Crystal & Symmetry & Functional & Remark & Result \\
\hline
TlAlPo$_{2}$ & I4/mcm, no. 140 & DFT (PBEsol) & - & elastic constant C44 19.76 GPa; median energy of the optical transitions 2.727 eV; Poisson's ratio (Hill average) 0.269; longitudinal speed of sound in a polycrystal 2.393 km/s; transverse speed of sound in a polycrystal 1.346 km/s; elastic Debye temperature 141.1 K \\
Cr3Pt4Cu & P4/mmm & SevenNet-l3i5 (machine-learned potential) & not the ground state & elastic constant C44 98.73 GPa; Poisson's ratio (Hill average) 0.291; longitudinal speed of sound in a polycrystal 4.203 km/s; transverse speed of sound in a polycrystal 2.281 km/s; elastic Debye temperature 315.7 K \\